compound, symmetry, method, calculated smallest direct gap [eV]
C18H18Br2O10, P-1, r2SCAN+rVV10, 3.13